Computed values

According to DD-r2SCAN, C on O's site in HfO2 (Pca21) (on the O site with 4 Hf neighbours at a mean 2.18 Å, net spin 0 μB at charge +2 and 1 μB at charge +1, in a metastable form at charge +2) (remark: a lower electronic state was found; such values missed their lab check) has a vertical emission energy if radiative (electron capture at charge +2) of 2.41 eV, a vertical photoionization energy (electron release from charge +1) of 5.32 eV, a vertical emission energy if radiative (hole capture at charge +1) of 1.55 eV and a vertical photoionization energy (hole release from charge +2) of 4.46 eV.
According to HISS, C on O's site in HfZrO4 (Pc) (on the O site with 2 Hf + 2 Zr neighbours at a mean 2.19 Å, and after taking an electron on the O site with 2 Hf + 2 Zr neighbours at a mean 2.19 Å, net spin 0 μB at charge +4 and 1 μB at charge +3, in a metastable form at charge +3) (remark: it has rearranged away from the named sites; the host also self-traps holes; such values missed their lab check) has a vertical emission energy if radiative (hole capture at charge +3) of 3.53 eV and a vertical photoionization energy (hole release from charge +4) of 6.15 eV.
At the DD-r2SCAN level, a complex of a fluorine interstitial defect and a phosphorus atom occupying a nitrogen lattice site in GaN (net spin moment: 1 μB for charge +2, 0 μB for charge +1, metastable defect configuration for charge +1) (remark: it has rearranged away from the named sites; one charge is never the lowest (negative U); such values missed their lab check) shows a vertical emission energy if radiative (electron capture at charge +2) of 1.16 eV, a vertical photoionization energy (electron release from charge +1) of 2.59 eV, a vertical emission energy if radiative (hole capture at charge +1) of 1.10 eV and a vertical photoionization energy (hole release from charge +2) of 2.53 eV.
According to DD-r2SCAN, the silicon–vacancy pair in C (Fd-3m) (net spin moment: 2 μB for charge 0, 1 μB for charge -1) (remark: such values missed their lab check) has a vertical emission energy if radiative (electron capture at charge 0) of 3.81 eV, a vertical photoionization energy (electron release from charge -1) of 4.13 eV, a vertical emission energy if radiative (hole capture at charge -1) of 1.45 eV and a vertical photoionization energy (hole release from charge 0) of 1.78 eV.
At the DFT (r2SCAN) level, a technetium atom occupying a zirconium lattice site in monoclinic ZrO2 (net spin moment: 3 μB for charge 0, 2 μB for charge -1) (remark: such energies were too low in their lab check) shows a vertical emission energy if radiative (electron capture at charge 0) of 0.13 eV and a vertical photoionization energy (electron release from charge -1) of 1.55 eV.
At the DD-r2SCAN level, a complex of a carbon-site vacancy and a nitrogen atom occupying a carbon lattice site in 4H-SiC (h and k C sites, moment 0 μB for q = +1 and 1 μB for q = 0, metastable structure for q = +1) (remark: such values missed their lab check) shows a vertical emission energy if radiative (electron capture at charge +1) of 1.15 eV, a vertical photoionization energy (electron release from charge 0) of 2.31 eV, a vertical emission energy if radiative (hole capture at charge 0) of 1.19 eV and a vertical photoionization energy (hole release from charge +1) of 2.35 eV.
At the DFT (r2SCAN) level, an oxygen-site vacancy in zircon (ZrSiO4) (net spin moment: 1 μB for charge +1, 0 μB for charge 0) (remark: one charge is never the lowest (negative U); such energies were too low in their lab check) shows a vertical emission energy if radiative (electron capture at charge +1) of 1.71 eV, a vertical photoionization energy (electron release from charge 0) of 4.30 eV, a vertical emission energy if radiative (hole capture at charge 0) of 0.94 eV and a vertical photoionization energy (hole release from charge +1) of 3.52 eV.
According to HISS, a complex of bismuth at a substitutional site and gold at a substitutional site in Si (net spin moment: 0 μB for charge 0, 1 μB for charge -1) (remark: the spin is unsure; such values missed their lab check) has a vertical emission energy if radiative (electron capture at charge 0) of 0.43 eV, a vertical photoionization energy (electron release from charge -1) of 0.69 eV, a vertical emission energy if radiative (hole capture at charge -1) of 0.73 eV and a vertical photoionization energy (hole release from charge 0) of 0.99 eV.
At the HISS level, a complex of a fluorine interstitial defect and a nitrogen atom occupying an oxygen lattice site in α-quartz SiO2 (P3_221) (net spin moment: 1 μB for charge -1, 0 μB for charge -2) (remark: it has rearranged away from the named sites; the pair isn't bound at some charges; such values missed their lab check) shows a vertical emission energy if radiative (electron capture at charge -1) of 0.92 eV, a vertical photoionization energy (electron release from charge -2) of 5.09 eV, a vertical emission energy if radiative (hole capture at charge -2) of 3.88 eV and a vertical photoionization energy (hole release from charge -1) of 8.06 eV.
According to HISS, Zn on Cu's site in Cu2O (Pn-3m) (net spin 0 μB at charge +1 and 1 μB at charge 0) (remark: such values missed their lab check) has a vertical emission energy if radiative (electron capture at charge +1) of 0.52 eV, a vertical photoionization energy (electron release from charge 0) of 1.41 eV, a vertical emission energy if radiative (hole capture at charge 0) of 1.45 eV and a vertical photoionization energy (hole release from charge +1) of 2.33 eV.
At the hybrid DFT (HSE06) level, Ni on Y's site in cubic Y2O3 (Ia-3) (on the Y site with 6 O neighbours at a mean 2.28 Å, net spin 1 μB at charge -2 and 0 μB at charge -3, in a metastable form at charge -3) (remark: it has rearranged away from the named sites; a lower electronic state was found; one charge would lose its carrier to a band; the host also self-traps holes; such energies were too low in their lab check) shows a vertical emission energy if radiative (hole capture at charge -3) of 4.27 eV.
At the DFT (r2SCAN) level, a cobalt atom occupying a lanthanum lattice site in hexagonal La2O3 (P-3m1) (net spin moment: 4 μB for charge 0, 3 μB for charge -1) (remark: the host also self-traps holes; such energies were too low in their lab check) shows a vertical emission energy if radiative (hole capture at charge -1) of 0.70 eV and a vertical photoionization energy (hole release from charge 0) of 2.84 eV.
At the DD-r2SCAN level, an arsenic atom occupying a nitrogen lattice site in AlN (net spin moment: 2 μB for charge +2, 1 μB for charge +1) (remark: the spin is unsure; such values missed their lab check) shows a vertical emission energy if radiative (electron capture at charge +2) of 4.88 eV, a vertical photoionization energy (electron release from charge +1) of 6.29 eV, a vertical emission energy if radiative (hole capture at charge +1) of 0.36 eV and a vertical photoionization energy (hole release from charge +2) of 1.77 eV.
At the DD-r2SCAN level, a rhodium atom occupying a gallium lattice site in β-Ga2O3 (C2/m) (Ga site type: 6 × O at mean 2.00 Å, spin polarization 2 μB at q = +2 and 1 μB at q = +1) (remark: the host also self-traps holes; such values missed their lab check) shows a vertical emission energy if radiative (hole capture at charge +1) of 0.08 eV and a vertical photoionization energy (hole release from charge +2) of 1.61 eV.
At the DFT (r2SCAN) level, a complex of an oxygen-site vacancy and a carbon atom occupying an aluminum lattice site in α-Al2O3 (R-3c) (net spin moment: 1 μB for charge +2, 0 μB for charge +1) (remark: one charge is never the lowest (negative U); a lower electronic state was found; such energies were too low in their lab check) shows a vertical emission energy if radiative (electron capture at charge +2) of 2.14 eV and a vertical photoionization energy (hole release from charge +2) of 5.01 eV.
According to hybrid DFT (HSE06), Mg on Zn's site next to a vacancy of In in InGaZnO4 (P2/m) (with its cations ordered, on the In site with 6 O neighbours at a mean 2.19 Å, net spin 2 μB at charge -1 and 1 μB at charge -2) (remark: the same atoms are lower as another defect; such energies were too low in their lab check) has a vertical emission energy if radiative (electron capture at charge -1) of 0.55 eV and a vertical photoionization energy (hole release from charge -1) of 2.47 eV.